Computed values

We ran PW6B95-D3(BJ)//ωB97X-D3(BJ) on the gas-phase protolysis Ti(N(CH3)2)2Cl2 + N2H4 → Ti(N(CH3)2)2(NH2NH)Cl + HCl (remark: the same calculation in ωB97M-V missed its lab check on transition metals' reaction enthalpies) and found that its reaction enthalpy at 298 K is 58.1 kJ/mol.